DFT results

PBEsol+DMFT gives L12 TiAl3 (Pm-3m) a largest screened d-shell local moment in the paramagnetic phase of 0.181 μ_B, a largest instantaneous d-electron local moment of 1.655 μ_B and a quasiparticle mass renormalization of 1.126.
PBEsol+DMFT predicts that MnNNi2Sn (P4/mmm, No. 123) has a largest screened d-shell local moment in the paramagnetic phase of 2.771 μ_B and a largest instantaneous d-electron local moment of 3.098 μ_B.